compound; symmetry; system; functional; E_strain [meV/atom]; uniaxial normal stress (compression negative) [GPa]
orthorhombic BaSrTi2O6; No. 25; +0.75% uniaxial deformation along [100]; vdW-DF-cx; 0.562; 1.964